DFT results

Ca₄Mg₃Cu₂ (C2/m); r²SCAN; volume: 28.1 Å³ per atom
CaMg₃₀VO₃₂ (P4/mmm); r2SCAN+U; mean Bader charge (Ca): 1.47 e; mean Bader charge (Mg): 1.74 e; mean Bader charge (V): 1.44 e; mean Bader charge (O): -1.73 e